First-principles data

According to r2SCAN meta-GGA, the (100) surface of Ag3SbO4 (space group P4122) (ending in Ag over 2 O and, on the other side, ending in Ag over Ag and Sb) has a mean surface energy of 0.87 J/m² and a mean tensile surface stress averaged over directions of 1.1 N/m.
At the r2SCAN+rVV10 level, Ba3SnO(101) (space group Imma) (top layer Ba, then Ba2O2 and, on the other side, top layer Ba2Sn2, then Ba) shows a mean surface energy of 0.77 J/m² and a mean tensile surface stress averaged over directions of 0.8 N/m.
According to r2SCAN+rVV10, the (110) surface of C8H6Br2CdN4 (space group Cmcm) (ending in 2 Br (out of CNBr2) over Cd and, on the other side, ending in H over CN (out of CNBr2) and 2 N) has a mean surface energy of 0.32 J/m², a filled surface states above valence top of 0.38 eV and a mean tensile surface stress averaged over directions of 0.1 N/m.
According to r2SCAN meta-GGA, the (100) surface of clinopyroxene ZnSiO3 (space group C2/c) (ending in half a plane of Zn over 2 O) has a mean surface energy of 0.98 J/m², a filled surface states above valence top of 0.15 eV, an empty surface states below conduction bottom of 0.21 eV and a mean tensile surface stress averaged over directions of -1.3 N/m.
At the r2SCAN meta-GGA level, Fe2PdAl3(100) (space group P4/mmm) (top layer Fe2Pd, then 3 Al and, on the other side, top layer 3 Al, then Fe2Pd) shows a mean surface energy of 2.13 J/m² and a mean tensile surface stress averaged over directions of 2.1 N/m.
According to r2SCAN meta-GGA, Zr3RuO(021) (space group Cmcm) (top layer Zr, then O and, on the other side, top layer Ru, then Zr) has a mean surface energy of 1.99 J/m² and a mean tensile surface stress averaged over directions of 1.1 N/m.
At the r2SCAN meta-GGA level, the (001) surface of Ti4GeSi3 (space group P21/m) (ending in Ti over Si and, on the other side, ending in Ti over Ge) shows a mean surface energy of 2.28 J/m² and a mean tensile surface stress averaged over directions of -1.3 N/m.
According to r2SCAN meta-GGA, L12 Ni3Ga(110) (top layer NiGa, then 2 Ni and, on the other side, top layer 2 Ni, then NiGa) has a mean surface energy of 2.23 J/m² and a mean tensile surface stress averaged over directions of 1.7 N/m.
According to r2SCAN meta-GGA, the (100) surface of Sr4Zn3Al (space group Pmm2) (ending in Sr2Zn2 over Sr2ZnAl and, on the other side, ending in Sr2ZnAl over Sr2Zn2) has a mean surface energy of 0.64 J/m² and a mean tensile surface stress averaged over directions of 0.1 N/m.
According to r2SCAN meta-GGA, Ba2PdPtIn4(001) (space group Amm2) (top layer half a layer of Ba, then 2 In and Pd and, on the other side, top layer half a layer of Ba, then Ba, 2 In and Pt) has a mean surface energy of 0.67 J/m² and a mean tensile surface stress averaged over directions of 0.4 N/m.
At the r2SCAN+U+rVV10 level, the (20-1) surface of CoC2O4·2H2O (space group C2/c) (ending in 2 H over O and, on the other side, ending in CoC2O4 over 2 H) shows a mean surface energy of 0.37 J/m² and a mean tensile surface stress averaged over directions of 0.6 N/m.
At the r2SCAN meta-GGA level, the (100) surface of VCrMnAl (space group F-43m) (ending in CrMn over VAl and, on the other side, ending in VAl over CrMn) shows a mean surface energy of 2.13 J/m² and a mean tensile surface stress averaged over directions of 1.1 N/m.